| Formula | Space group | Case | Method | Remark | Result |
|---|---|---|---|---|---|
| aqueous Si-Cl hydrolysis on post-halogen-etch Si (Si(SiH3)3-Cl cluster) with H3O⁺ as the acid | - | microsolvated by 4 extra waters, 1 mol/L etchant, associative route | ωB97M-V/SMD//B3LYP-D4 | this method missed its lab check; probably too high, as the hydronium must stay beside the bond | Gibbs energy barrier at 25 °C (largest rise from the reactants or any minimum reached first) 50.9 kJ/mol; log10 of the Eyring rate per bond in s⁻¹ (25 °C, 1 mol/L of etchant) 3.9; log10 of the second-order Eyring rate constant per bond in L mol⁻¹ s⁻¹ (25 °C, dilute limit) 3.9 |
| ZrSiO4 | I41/amd | F on O's site next to interstitial H, charge -1, spin 1/2, about C1 symmetry, nucleus: Zr with 7 O at 2.19 to 2.35 Å and 1 F at 2.30 Å, with the most spin | r2SCAN on HSE06 geometries | hardly checked against measurements for such a metal; much of the isotropic part may be the PAW potential's error; the isotropic part is numerically unsure by about 3 MHz; the orbital term is left out, and may be large; the isotropic part lacks core polarization; in a test radical the isotropic part was over 25% off the all-electron value | isotropic ⁹¹Zr hyperfine coupling a 136 MHz |
| near-interfacial V_O defect with one S atom added, a-La2O3 on a-SiO2 | - | at a depth of 0.5 Å in amorphous La2O3 from interface 1 | HISS | one site in one model; shallow levels aren't counted; includes a wider rearrangement of the stack; its depth differs with its charge | stable charge with the Fermi level at the VBM of amorphous La2O3 2 e; stable charge with the Fermi level at the CBM of amorphous La2O3 -2 e |
| reaction of W(CH3)6 with CH3OH to form W(CH3O)(CH3)5 and CH4 in the gas phase | - | - | r2SCAN-D4//ωB97X-D3(BJ) | the same calculation in ωB97M-V missed its lab check on transition metals' reaction enthalpies | reaction enthalpy at 298 K -165.2 kJ/mol |
| 2×1-reconstructed Si0.5Ge0.5(100) with one H on each dimer atom, modified by H-to-Cl replacement at 6.5 per nm² | - | recoil ejection of SiCl from the surface, T = 0 K, supercell area 1.22 nm², outward normal recoil of the whole SiCl species, with its Si atom 2.03 Å deeper than the topmost atom and 3 Si–Ge bonds to the surface | r2SCAN meta-GGA | Bader's method divides the host's own bonds unreliably | Bader charge of the kicked Si (before the kick) 1.03 e; mean Bader charge of the Ge bonded to it (before the kick) -0.06 e |
| intergranular diffusion of Fe in fcc Al along the (321)[-111] symmetric tilt CSL boundary (Σ7) | - | - | DFT (PBEsol) | the same calculation in r2SCAN missed its lab check; metastable, as the host can rebuild around the defect | energy of the pair of substitutional Fe and a vacancy on Al sites above the most stable state of Fe there 0.63 eV |
| H3PO4-assisted hydrolysis of the Si-O bond of Si(CH2NH2)(OH)2-OSiH3 in water (cluster model of a low-k film or silane monolayer) | - | microsolvated by 3 extra waters, 1 mol/L etchant, associative route | r2SCAN-D4/SMD//B3LYP-D4 | this method missed its lab check | Gibbs energy of the reactant complex relative to the separated reactants (25 °C) -41.2 kJ/mol; Gibbs energy of the first transition state relative to the separated reactants (Si-O forms, 25 °C) -0.4 kJ/mol; Gibbs energy of the first intermediate relative to the separated reactants (adduct, 25 °C) -3.4 kJ/mol; Gibbs energy of the second transition state relative to the separated reactants (H transfer, 25 °C) 4.0 kJ/mol; Gibbs energy of the second intermediate relative to the separated reactants (adduct, 25 °C) 3.2 kJ/mol; Gibbs energy of the third transition state relative to the separated reactants (Si-O breaks and H transfer, 25 °C) 8.2 kJ/mol |
| β-Si3N4(0001) surface terminated with 6.0 OH and 6.0 NH per nm² | - | band of the symmetric N-C stretch of CH3 bonded to N (3 modes per cell) at the reacting site after the step O-H* + Hf(NMe2)4 → O-Hf(NMe2)3* + HNMe2, slab model with a cell area of 1.5 nm² | rev-vdW-DF2 | the product may have lower forms | mean length of the stretching bonds 1.457 Å |
| reaction Al(dmap)I* → AlI* + dmap* on Al-terminated Ni2Al3(10-11) | - | dmap: 1-dimethylamino-2-propoxide | RPBE//rev-vdW-DF2 | this method puts whole depositions too far uphill | reaction energy (each species adsorbed separately) -0.24 eV |
| ordered Mg0.75Cd0.25Te | No. 215 | phosphorus at the tellurium position, ordered structure, atoms exchanged with the bulk elements | HSE06 hybrid DFT | not checked against measurements | formation energy with Fermi level in mid gap 1.45 eV; most stable charge with Fermi level in mid gap -1 e; formation energy with Fermi level at valence band top (charge +1) 1.75 eV; formation energy with Fermi level at valence band top (charge -1) 2.83 eV |
| EtSH adsorbed on hydroxylated α-Al2O3(0001), with 5.1 terminal OH and 5.1 bridging OH per nm² | - | intact molecule, surface coverage 0.73 nm^-2 | r2SCAN+rVV10 | not checked against measurements | adsorption energy (negative if bound) -0.69 eV |
| transition state for B diffusion into Al/Rh-terminated RhAl(110) | - | B coverage 1.3 atoms/nm², between the most stable surface site and the most stable subsurface site up to 2.15 Å deep | rev-vdW-DF2 | run without spin, though it may be magnetic | largest displacement of a host atom 0.57 Å; strain energy of the host lattice 1.35 eV |
| amorphous mixed oxide of indium, gallium and zinc in the atomic proportions 2:3:1 | - | metal with a share of the trapped electrons at interstitial H (charge -1; with two electrons trapped on metals) | LAK ΔSCF on r2SCAN geometries | not checked against measurements; a learned potential made the glass; some sites may ionize in a larger cell; some sites include a lasting rearrangement of the glass; most sites are probably less stable than at charge +1 | scatter (1σ) of the core-level Zn 2p binding-energy shift (over 4 sites where that is Zn) 0.42 eV |
| wurtzite Zn0.67Mg0.33O doped with Sc (4.17% of cation sites), charge-compensated by cation vacancies (2.08% of cation sites) | - | stress-free, single Zn29Mg16Sc2O48 special quasirandom structure, lowest-barrier path found without constraints for polarization reversal in 48 formula units | r2SCAN+rVV10 | not checked against measurements | switching barrier 21.9 meV per formula unit |
| bare siloxane-reconstructed α-quartz SiO2(0001) | - | etch step (*O)2SiF2 + HF(g) + H2O(g) → (*O)SiF3 + *OH + H2O(g) (HF breaking the Si-O back bond, with H2O as the proton's relay; once the site has reacted with 2 HF), lateral cell size: 1.44 nm² | HSE06-D3(BJ)//r2SCAN+rVV10 | one edge is a state of the slab's back | theoretical gap of the thin slab with its surface states (before the step) 7.52 eV; highest occupied level of the slab (before the step, relative to vacuum) -9.76 eV; lowest unoccupied level of the slab (before the step, relative to vacuum) -2.25 eV; theoretical gap of the thin slab with its surface states (at the transition state) 7.16 eV; theoretical gap of the thin slab with its surface states (after the step, with any gaseous product gone) 7.44 eV; highest occupied level of the slab (after the step, with any gaseous product gone, relative to vacuum) -9.56 eV |
| conversion of the ring species cyclo[CCHCH(O)CHCH]* to cyclo[CCCHCH(O)CH]* with release of H* onto Rh(100) | - | - | rev-vdW-DF2 | - | C-H distance in the transition state (breaking bond) 1.68 Å; magnitude of the transition state's imaginary frequency (rigid slab) 772 cm-1; net Bader charge on the adsorbate in the transition state -0.84 e; zero-point correction to the forward barrier -0.14 eV |
| Zr_Ti in a-Ru50Ti50 | - | averaged over sites | PBEsol on r2SCAN geometries | not checked against measurements; a learned potential made the glass; some hops don't start from their lowest state; only 1 site gave a value; sites were chosen for an easy hop of the host's atom | binding energy to a neighbouring Ti vacancy (positive if they attract) 0.01 eV; barrier to hop into a neighbouring Ti vacancy 0.36 eV |
| distorted, bare (100) slab of cubic TaN | - | surface N atom (bonded to 4 Ta, and to Si of the adsorbate; 0.4 Å above the adsorbate-free surface's top heavy atom) beside intact adsorbed SiH2I2, coverage 0.65 × 10¹⁴ cm⁻² | r2SCAN+rVV10 | the thin slab distorts; the surface is metastable, as it has a lower form; at best metastable, as a reacted form is lower | shortest bond length N-Ta 2.27 Å; longest bond length N-Ta 2.30 Å; bond length N-Si (to the adsorbate) 1.74 Å |
| perovskite (SrHfO3)_8 containing 1 Sr-site Na and 1 O-site F | - | lowest-energy configuration found, zero stress, space group Pm | DFT (PBEsol) | not checked against measurements | lowest zone-center optical phonon (40-atom cell, no LO-TO splitting) 67 cm-1; highest zone-center optical phonon (40-atom cell, no LO-TO splitting) 818 cm-1 |
| ordered AlSb0.125As0.875 | No. 216 | carbon at the aluminum position, site 16e of an ordered alloy, neighbours 3×As and 1×Sb, ⟨d⟩ = 2.49 Å | r2SCAN with HSE06 band edges | a charge may not be stable; this method missed its lab check | transition level above valence band (0/-1) 1.57 eV; transition level below conduction band (0/-1) 0.09 eV |
| interstitial H near the interface of amorphous SiO2 on β-Ga2O3(-201) | - | 5.2 Å into the β-Ga2O3 from interface 2, bonded to 1 O at charge +1, bonded to 2 Ga at charge -1 | r2SCAN meta-GGA | one site in one model; the same calculation in HSE06 missed its lab check | transition level above valence band of β-Ga2O3 (+1/-1) 2.98 eV |
| regular Ge-Ge bond with added H and F near the interface of GeO2 on Ge(001) | - | 1.1 angstroms inside the germanium from interface 1 | HSE06 hybrid DFT | one site in one model; not checked against measurements | binding energy (positive if bound) relative to a free H atom and a free F atom (charge 0 before and after) 5.77 eV; binding energy (positive if bound) relative to a free H atom and a free F atom (Fermi level at the VBM of Ge) 5.77 eV; binding energy (positive if bound) relative to a free H atom and a free F atom (Fermi level at mid-gap of Ge) 5.77 eV; binding energy (positive if bound) relative to a free H atom and a free F atom (Fermi level at the CBM of Ge) 5.77 eV |
| Mo3Al | No. 223 | free-standing 0.61 nm thick (110) film, slab of 7 atomic planes cleaved to leave Mo 0.87 Å above the underlying Al plane on each face, conduction along [1-10] at 300 K | RPBE on rescaled r2SCAN geometries | not checked against measurements; functionals differ widely on its moments | ballistic conductance per width (Fermi level shifted by -0.2 eV) 3.76 G₀/nm; ballistic conductance per width (Fermi level shifted by -0.1 eV) 4.06 G₀/nm; ballistic conductance per width (Fermi level shifted by +0.1 eV) 4.21 G₀/nm; ballistic conductance per width (Fermi level shifted by +0.2 eV) 3.49 G₀/nm |
| clean (10-10) facet of AlN | - | etch step *AlCl + Cl2(g) → *AlCl-Cl + Cl (on 1 Al), where Cl is shared with Al (Cl2 splitting its Cl-Cl bond; once the site has reacted with 1 Cl2), lateral cell size: 0.93 nm² | HSE06-D3(BJ)//r2SCAN+rVV10 | not checked against measurements; a higher saddle may lie on the way; a lower path may exist; a spin crossing wasn't calculated; its electronic state is in doubt; the product is barely a minimum; the saddle covers only a later part of the step; the saddle covers only part of the step | reverse barrier 0.02 eV |
| aqueous Si-Sn scission with F⁻ as the etching species (SiH2(OH)-SnH3 cluster for SiGeSn) | - | microsolvated by 3 extra waters, 1 mol/L etchant, associative route | LC-ωPBE-D3(BJ)/SMD//B3LYP-D4 | this method missed its lab check; no saddle was found, so a constrained structure stands in for it; in ωB97M-V/SMD it lies below a neighboring minimum, so is no barrier from that side | Gibbs energy of the second transition state relative to the separated reactants (Si-Sn breaks, 25 °C) 35.2 kJ/mol |
| Hf0.5Zr0.5O2 in the polar orthorhombic Pca2_1 phase | - | coherent with the (011) plane of the polar phase at -3% biaxial strain, in its own most stable orientation, one SQS supercell (Hf16Zr16O64) | DFT-LDA | not checked against measurements | shortest edge of the pseudocubic cell 5.009 Å; middle edge of the pseudocubic cell 5.014 Å; longest edge of the pseudocubic cell 5.042 Å |
| additional F atom in a-TaC | - | most favorable site in a single supercell, 2.20, 2.20 and 2.21 Å from nearby Ta atoms, zero-point energy not included | r2SCAN meta-GGA | not checked against measurements; a site's energy may be too low, if the glass itself settled; a most stable site has a host atom moved to another place, and a lower one may have been missed; a learned potential made the glass | solution energy at the most stable site (per atom, from F2 gas) -3.91 eV |
| gas-phase protolysis Ru(dmpd)2 + HI → Ru(dmpd)I + Hdmpd | - | Hdmpd: 2,4-dimethyl-1,3-pentadiene, dmpd: 2,4-dimethylpentadienyl | PW6B95-D3(BJ)//ωB97X-D3(BJ) | the same calculation in ωB97M-V missed its lab check on transition metals' reaction enthalpies | reaction enthalpy at 298 K 46.3 kJ/mol |
| second transition state in the aqueous cleavage of the Si-N bond of Si(OSi(OH)3)(OH)2-NHSiH3 (a cluster model of nitride with silica on it) by H2PO4⁻ | - | 3 further explicit waters, etchant at 1 mol/L, associative path; at this point: Si-N breaks | ωB97M-V/SMD//B3LYP-D4 | - | Si-N Wiberg bond order (bond to the leaving group) 0.17; intrinsic atomic orbital charge on the central Si 1.90 e; intrinsic atomic orbital charge on the leaving N -0.98 e |
| single Zr adatom at an A step (with a square microfacet) of Pt(111) | - | - | transition-state theory on PBEsol | the same calculation in r2SCAN+rVV10 missed its lab check on barriers; the adatom is metastable, as it's lower once it enters or rearranges the surface; the prefactor is assumed, and may be tenfold off; only a scale, as the barrier is under 3 kT | rate per path of descending the step by exchange (250 °C) 2.1e+11 s⁻¹; rate per path of descending the step by exchange (400 °C) 3.7e+11 s⁻¹ |
| reaction Co(tmeda)Cl2* → CoCl2* + tmeda* on Si-terminated CoSi2(111) precovered with 6.1 I per nm² | - | 1.49 nm² cell, tmeda: tetramethylethylenediamine | r2SCAN+rVV10//rev-vdW-DF2 | the same calculation in rev-vdW-DF2 missed its lab check on clean surfaces' barriers; the layer rearranges into a higher form than its reference, and a lower one may exist; the search may have missed a lower arrangement of the layer; getting through the layer probably has a higher barrier; it binds differently on the clean surface; the top lies below the separated reactants or products | energy of the transition state less that on the clean surface, both relative to the gas 1.30 eV |
| otherwise bare InN(10-10) | - | reaction Al(CH3)2* + H* → AlCH3* + CH4(g) (elimination from an adsorbed fragment; the group's CH3 leaves with the other site's H) at two bonded surface atoms (In-H and N-Al(CH3)2), 1.61 nm² simulation cell | transition-state theory on RPBE//r2SCAN+rVV10 | not checked against measurements; the surface rearranged as it relaxed | log10 of the rate constant of crossing the barrier in s⁻¹ (from the start of the path, 400 °C) 4.1; log10 of the rate constant of crossing the barrier in s⁻¹ (from the start of the path, 550 °C) 5.8; log10 of the rate constant of crossing the barrier in s⁻¹ (from the start of the path, 700 °C) 7.0 |